Ti$_2$Zn (P-62m, no. 189) (lattice fixed to that of Ti$_2$Al) was studied in LDA, where its density of states within about 0.2 eV of the Fermi level equals 1.515 states/eV per atom.
Ag$_5$Al (P4/mmm, no. 123) (under uniaxial strain of +0.75% in the [100] direction) was studied in r2SCAN, where its density of states within about 0.2 eV of the Fermi level equals 0.273 states/eV per atom, its energy relative to the unstrained cell equals 0.364 meV/atom and its uniaxial stress, positive in tension equals 0.626 GPa.
MgLaNi$_2$As$_2$ (P-3m1, no. 164) was studied in SCAN, where its density of states within about 0.2 eV of the Fermi level equals 0.477 states/eV per atom.
DyCu3Ga2 (P6/mmm, no. 191) was studied in LDA+U (remark: doubtful: the cells may be in different spin or electronic states, so their differences needn't come from the stated change), where its density of states within about 0.2 eV of the Fermi level equals 0.822 states/eV per atom, its spin polarisation near the Fermi level equals -45.46 % and its largest spin moment on one atom equals 4.242 μB.
AsCu$_3$ (Pm-3m, no. 221) (under 3 GPa) was studied in r2SCAN, where its density of states within about 0.2 eV of the Fermi level equals 0.270 states/eV per atom.
Sr$_3$InO (Pm-3m, no. 221) (lattice fixed to that of Ba$_3$InO) was studied in r2SCAN, where its density of states within about 0.2 eV of the Fermi level equals 0.761 states/eV per atom, its Drude plasma energy (mean over directions) equals 3.105 eV and its resistivity times mean free path, ρλ (mean over directions) equals 21.92 10⁻¹⁶ Ω m².
WMo$_5$ (C2/m, no. 12) was studied in HISS (remark: doubtful: the average over energy may be far from the value at the Fermi level itself, and can even change the other way), where its density of states within about 0.2 eV of the Fermi level equals 0.383 states/eV per atom.
HfPt (Pmma, no. 51) was studied in HISS, where its density of states within about 0.2 eV of the Fermi level equals 0.387 states/eV per atom and its mean Fermi velocity equals 5.787 10⁵ m/s.
Within SG4, BaPt2In2 (I4/mmm) (at 3 GPa) is found to have a density of states within about 0.2 eV of the Fermi level of 0.566 states/eV per atom.
Within WC, SnNiSb (F-43m, no. 216) is found to have a density of states within about 0.2 eV of the Fermi level of 0.638 states/eV per atom and a mean Fermi velocity of 6.534 10⁵ m/s.
MgAgAs-type ErPdSb was studied in r2SCAN, where its density of states within about 0.2 eV of the Fermi level equals 2.457 states/eV per atom, its mean Fermi velocity equals 0.373 10⁵ m/s, its spin polarisation near the Fermi level equals -96.55 % and its largest spin moment on one atom equals 2.846 μB.
Within HISS+SOC, AuGeAs2 (C2/m) (at 5 GPa) is found to have a density of states within about 0.2 eV of the Fermi level of 0.226 states/eV per atom and a mean Fermi velocity of 11.30 10⁵ m/s.
Ni$_2$In$_3$ (P-3m1, no. 164) was studied in LDA, where its density of states within about 0.2 eV of the Fermi level equals 0.338 states/eV per atom.
Ca$_2$LaS$_3$ (P-3m1, no. 164) was studied in LDA (VWN), where its density of states within about 0.2 eV of the Fermi level equals 0.289 states/eV per atom.
RuAl$_7$ (Cmmm, no. 65) was studied in HSE06, where its density of states within about 0.2 eV of the Fermi level equals 0.340 states/eV per atom.
Within TM, ZrNbAs (I4/mmm, no. 139) (-1.6% (001) biaxial strain) is found to have a density of states within about 0.2 eV of the Fermi level of 0.524 states/eV per atom and a mean in-plane stress, positive in tension of -4.846 GPa.
SrTiPt$_2$Ga (I-4m2, no. 119) (-1% (001) biaxial strain) was studied in HISS, where its density of states within about 0.2 eV of the Fermi level equals 0.679 states/eV per atom, its energy relative to the unstrained cell equals 1.679 meV/atom and its mean in-plane stress, positive in tension equals -1.131 GPa.
TiNi2Al3 (P4/mmm) was studied in MS2, where its density of states within about 0.2 eV of the Fermi level equals 0.524 states/eV per atom.
Within r2SCAN+SOC, Mo$_4$Al$_3$ (P6/mmm, no. 191) (lattice fixed to that of Nb$_4$Al$_3$) (remark: doubtful: the average over energy may be far from the value at the Fermi level itself, and can even change the other way) is found to have a density of states within about 0.2 eV of the Fermi level of 0.687 states/eV per atom.
Within optB88-vdW, AlTaPt2 (Pmm2) (on the lattice of MgTaPt2) is found to have a density of states within about 0.2 eV of the Fermi level of 0.470 states/eV per atom and a mean Fermi velocity of 4.509 10⁵ m/s.
SrAg$_2$PbGe (Imm2, no. 44) (lattice fixed to that of SrAg$_2$GaGe) was studied in PBEsol, where its density of states within about 0.2 eV of the Fermi level equals 0.308 states/eV per atom.
Mo$_2$Ru$_3$Ni (P3m1, no. 156) (+2.25% shear, axes [11-20] and [1-100]) was studied in r2SCAN+rVV10, where its density of states within about 0.2 eV of the Fermi level equals 1.002 states/eV per atom, its energy relative to the unstrained cell equals 1.874 meV/atom and its shear stress equals 2.021 GPa.
Within LDA, HfTi2Cu3 (P-3m1) (on the lattice of HfTi2Zn3) is found to have a density of states within about 0.2 eV of the Fermi level of 1.311 states/eV per atom, a spin polarisation near the Fermi level of 4.33 % and a largest spin moment on one atom of 0.544 μB.
CaAg$_4$Sb$_2$ (R-3m, no. 166) was studied in r2SCAN, where its density of states within about 0.2 eV of the Fermi level equals 0.139 states/eV per atom.